First-principles data

We ran r²SCAN+rVV10 on C15H12O4 (P21, #4) and found that its distance to the next valence band is 0.00 eV.

When Al4PbBaO8 (Imm2, #44) is calculated with r²SCAN, the distance to the next valence band is 0.62 eV.

When C13H12O2S2 (P21, #4) is calculated with r²SCAN+rVV10, the distance to the next valence band is 0.00 eV.

When AgYO2 (R-3m, #166) is calculated with r²SCAN, the distance to the next valence band is 0.53 eV.